Computed values

the reaction HCOOH* → CHOH* + O* on Ru(0001) precovered with 2.9 PF3 per nm², 1.02 nm² cell by harmonic transition-state theory on RPBE//rev-vdW-DF2 (remark: any barrier to entering the layer is left out) → log₁₀ of the reaction probability per gas-surface collision at 300 °C, without blocking by the layer -12.5
elementary step H₂O* → OH* + H* on C₆H₆-covered Mo(110) with 1.7 preadsorbed C₆H₆ per nm², slab area 1.75 × 10⁻¹⁴ cm² per cell by harmonic transition-state theory on r2SCAN+rVV10//rev-vdW-DF2 (remark: the same calculation in rev-vdW-DF2 missed its lab check on clean surfaces' barriers; any barrier to entering the layer is left out) → log₁₀ of the reaction probability per gas-surface collision at 300 °C, without blocking by the layer 0.0
the reaction Ir(C2H4)2(acac)* → Ir(C2H4)(acac)* + C2H4* on Ir(111) precovered with 7.4 O per nm², 1.61 nm² cell, acac: acetylacetonate by harmonic transition-state theory on rev-vdW-DF2 (remark: this method missed its lab check on clean surfaces' barriers; any barrier to entering the layer is left out; may be too fast, as any rise to the separated fragments isn't counted) → log₁₀ of the reaction probability per gas-surface collision at 300 °C, without blocking by the layer -1.0
the reaction Nb(CH3)3Cl2* → Nb(CH3)2Cl2* + CH3* on Si-terminated NbSi2(10-12) precovered with 6.5 CH3 per nm², 1.53 nm² cell by harmonic transition-state theory on r2SCAN+rVV10//rev-vdW-DF2 (remark: the same calculation in rev-vdW-DF2 missed its lab check on clean surfaces' barriers; the barrier may be far too high, as the path may not begin at the reactant's lowest pose; the saddle has no imaginary mode on a rigid slab; the surface itself rearranges; the layer rearranges into a higher form than its reference, and a lower one may exist; may include a further rebuilding of the surface; may be too fast, as any rise to the separated fragments isn't counted) → log₁₀ of the reaction probability per gas-surface collision at 300 °C, without blocking by the layer -19.4
dissociation of adsorbed SiHCl₃ into adsorbed SiHCl₂ and Cl on Mo-covered, Si-terminated tetragonal MoSi₂(112) (19.4 Mo nm⁻²), slab area 1.24 × 10⁻¹⁴ cm² per cell by harmonic transition-state theory on RPBE//rev-vdW-DF2 (remark: no saddle was found on the path; further bonds break past the saddle) → log₁₀ of the surface reaction probability per collision from the gas phase at 300 °C -6.2
Si₃H₈(ad) → SiH₃SiHSiH₃(ad) + H(ad) on RuSi(110) (CsCl prototype, Ru/Si-terminated) with TMM precoverage 2.1 nm⁻², 0.97 nm² cell, tmm: trimethylenemethane by harmonic transition-state theory on RPBE//rev-vdW-DF2 (remark: the barrier may be far too high, as the path may not begin at the reactant's lowest pose) → log₁₀ of the reaction probability per gas-surface collision at 300 °C, without blocking by the layer -0.4
SiHCl₃* → SiHCl₂* + Cl* on Ni/Si-terminated NiSi(111) with 1.7 preadsorbed CH₂CHCH₂ per nm², slab area 1.16 × 10⁻¹⁴ cm² per cell by harmonic transition-state theory on RPBE//rev-vdW-DF2 (remark: any barrier to entering the layer is left out; the saddle is mainly another motion than the bond's breaking) → log₁₀ of the reaction probability per gas-surface collision at 300 °C, without blocking by the layer -12.3
transfer of a CH3CH(CH2)CH3 ligand from adsorbed Al(CH3CH(CH2)CH3)2(EtCp) to the Al/Ru-terminated RuAl(110) surface, leaving Al(CH3CH(CH2)CH3)(EtCp)* by harmonic transition-state theory on rev-vdW-DF2 (remark: this method missed its lab check on barriers) → log₁₀ of the surface reaction probability per collision from the gas phase at 300 °C 0.0
reaction Rh(EtCp)(cod)* → Rh(EtCp)* + cod* on Rh(211) precovered with 11.2 H per nm², 1.78 nm² cell, cod: 1,5-cyclooctadiene by harmonic transition-state theory on optB88-vdW//rev-vdW-DF2 (remark: the same calculation in rev-vdW-DF2 missed its lab check on clean surfaces' barriers; the barrier may be too high, as the path starts above the reactants' lowest state; a lower path, on which other bonds change too, may exist; DFT didn't follow the whole path; may be too fast, as any rise to the separated fragments isn't counted) → log₁₀ of the reaction probability per gas-surface collision at 300 °C, without blocking by the layer -0.3
SiH₃CH₃_ad → CH₃_ad + SiH₃_ad on I-precovered TaSi₂(101̄2) (Si-term., 6.5 I_ad/nm²), slab area 1.53 × 10⁻¹⁴ cm² per cell by harmonic transition-state theory on rev-vdW-DF2 (remark: this method missed its lab check on clean surfaces' barriers; the barrier may be far too high, as the path may not begin at the reactant's lowest pose; the surface itself rearranges; the search may have missed a lower arrangement of the layer; only an estimate, as no saddle converged) → log₁₀ of the reaction probability per gas-surface collision at 300 °C, without blocking by the layer -19.3
reaction Si2H6* → SiH3SiH2* + H* on Si-terminated MnP-type RhSi(011) (axes b < a < c) precovered with 4.4 CH2CHCH2 per nm², slab area 1.58 × 10⁻¹⁴ cm² per cell by harmonic transition-state theory on RPBE//rev-vdW-DF2 (remark: the barrier may be too high, as the path starts above the reactants' lowest state; the layer rearranges into a higher form than its reference, and a lower one may exist; the saddle is mainly another motion than the bond's breaking) → log₁₀ of the reaction probability per gas-surface collision at 300 °C, without blocking by the layer -26.1
dissociation of adsorbed SiH₂Cl₂ into adsorbed SiH₂Cl and Cl on O-covered, Si-terminated tetragonal WSi₂(112) (12.9 O nm⁻²), slab area 1.24 × 10⁻¹⁴ cm² per cell by harmonic transition-state theory on optB88-vdW//rev-vdW-DF2 (remark: the same calculation in rev-vdW-DF2 missed its lab check on clean surfaces' barriers; the barrier may be too high, as the path starts above the reactants' lowest state; the surface itself rearranges; the layer rearranges into a higher form than its reference, and a lower one may exist; may include a further rebuilding of the surface) → log₁₀ of the reaction probability per gas-surface collision at 300 °C, without blocking by the layer -22.6